Calculated properties

| compound | space group | functional | result |
|---|---|---|---|
| Ru2O3F3 | R-3 | r2SCAN shifted to the HSE06 gap | refractive index at long wavelengths 3.48; electronic permittivity 12.1; refractive index at 589 nm 3.99; birefringence at long wavelengths 1.021; birefringence at 589 nm 1.257; onset of direct absorption at 1 per μm 1.35 eV |
| rubidium barium oxide (Rb2BaO2) | P-3m1, trigonal | r2SCAN+rVV10 shifted to the HSE06 gap | refractive index at long wavelengths 1.90; electronic permittivity 3.62; refractive index at 589 nm 2.01; birefringence at long wavelengths 0.007; birefringence at 589 nm 0.002; onset of direct absorption at 1 per μm 2.85 eV |
| cesium lithium barium bromide (CsLi2BaBr5) | P4/mmm, tetragonal | r2SCAN+rVV10 shifted to the HSE06 gap | refractive index at long wavelengths 1.76; electronic permittivity 3.09; refractive index at 589 nm 1.79; birefringence at long wavelengths 0.011; birefringence at 589 nm 0.012; Abbe number 38 |
| C1 Co1 F5 O3 Sr2 | P21/c, monoclinic | r2SCAN+U shifted to the HSE06 gap | refractive index at long wavelengths 1.62; electronic permittivity 2.62; refractive index at 589 nm 1.64; birefringence at long wavelengths 0.139; birefringence at 589 nm 0.158; Abbe number 42 |
| C16H12CdO5 | P2/c, monoclinic | r2SCAN+rVV10 shifted to the HSE06 gap | refractive index at long wavelengths 1.97; electronic permittivity 3.89; refractive index at 589 nm 2.20; birefringence at long wavelengths 0.665; birefringence at 589 nm 1.031; onset of direct absorption at 1 per μm 2.67 eV |
| alpha-Tb2S3 | - | r2SCAN shifted to the HSE06 gap | refractive index at long wavelengths 2.66; electronic permittivity 7.09; refractive index at 589 nm 2.96; birefringence at long wavelengths 0.057; birefringence at 589 nm 0.115; onset of direct absorption at 1 per μm 2.04 eV |
| sodium plutonium chloride (NaPuCl6) | Fm-3m, cubic | r2SCAN+rVV10 shifted to the HSE06 gap | refractive index at long wavelengths 1.77; electronic permittivity 3.13; refractive index at 589 nm 2.03; onset of direct absorption at 1 per μm 2.07 eV; theoretical onset above band gap 0.05 eV; onset of direct absorption at 10 per μm 2.27 eV |
| F8 O2 Sr1 V2 | C2/m, monoclinic | r2SCAN+rVV10 shifted to the HSE06 gap | refractive index at long wavelengths 1.65; electronic permittivity 2.73; refractive index at 589 nm 1.68; birefringence at long wavelengths 0.191; birefringence at 589 nm 0.204; Abbe number 37 |
| strontium chromium oxide (Sr9Cr5O18) | Cmc21, orthorhombic | r2SCAN+U shifted to the HSE06 gap | refractive index at long wavelengths 2.01; electronic permittivity 4.03; refractive index at 589 nm 2.11; birefringence at long wavelengths 0.017; birefringence at 589 nm 0.034; onset of direct absorption at 1 per μm 2.19 eV |
| Br1 Cs3 H1 I1 | P21/m, monoclinic | r2SCAN+rVV10 shifted to the HSE06 gap | refractive index at long wavelengths 1.70; electronic permittivity 2.90; refractive index at 589 nm 1.74; birefringence at long wavelengths 0.012; birefringence at 589 nm 0.013; Abbe number 26 |
| Co2P2O7·2H2O | P21/c | r2SCAN+U shifted to the HSE06 gap | refractive index at long wavelengths 1.65; electronic permittivity 2.72; refractive index at 589 nm 1.66; birefringence at long wavelengths 0.016; birefringence at 589 nm 0.017; Abbe number 65 |
| bismuth rhodium telluride (BiRhTe) | P213, cubic | r2SCAN shifted to the HSE06 gap | refractive index at long wavelengths 5.49; electronic permittivity 30.2; refractive index at 589 nm 4.35; onset of direct absorption at 1 per μm 0.62 eV; theoretical onset above band gap 0.24 eV; onset of direct absorption at 10 per μm 0.87 eV |
| rubidium cerium dysprosium selenide (Rb3CeDy3Se8) | R-3m, rhombohedral | r2SCAN+rVV10 shifted to the HSE06 gap | refractive index at long wavelengths 2.28; electronic permittivity 5.18; refractive index at 589 nm 2.52; birefringence at long wavelengths 0.202; birefringence at 589 nm 0.381; onset of direct absorption at 1 per μm 2.36 eV |
| Gd1 S1 Se1 Tl1 | R3m, rhombohedral | r2SCAN+rVV10 shifted to the HSE06 gap | refractive index at long wavelengths 2.67; electronic permittivity 7.15; refractive index at 589 nm 2.90; birefringence at long wavelengths 0.062; birefringence at 589 nm 0.073; onset of direct absorption at 1 per μm 2.93 eV |
| C18H10N2O2S2 | Cc, monoclinic | r2SCAN+rVV10 shifted to the HSE06 gap | refractive index at long wavelengths 2.09; electronic permittivity 4.35; refractive index at 589 nm 2.46; birefringence at long wavelengths 0.625; birefringence at 589 nm 1.230; onset of direct absorption at 1 per μm 2.36 eV |
| As1 Cu1 Se1 Te1 | R3m, rhombohedral | r2SCAN+rVV10 shifted to the HSE06 gap | refractive index at long wavelengths 4.22; electronic permittivity 17.8; refractive index at 589 nm 3.34; birefringence at long wavelengths 0.761; birefringence at 589 nm 0.779; onset of direct absorption at 1 per μm 0.88 eV |